| compound | system | theory | conduction band minimum below the vacuum level [eV] |
|---|---|---|---|
| ScAlCl6 | 2D slab | SCAN | 4.03 |